First-principles data

formula; symmetry; method; result
EuIr3B2; P6/mmm; PBEsol; calculated bandgap energy 0.0 eV
HfZr3Pd6Ag2; I4mm; PBEsol; mean atomic volume 17 Å3/atom
CaLaPb6; Fm-3m; PET-OMAD-S (machine-learned potential); formation energy per atom -0.4 eV atom⁻¹
KPd2P2; I4/mmm; HISS; mean atomic volume 22 Å3/atom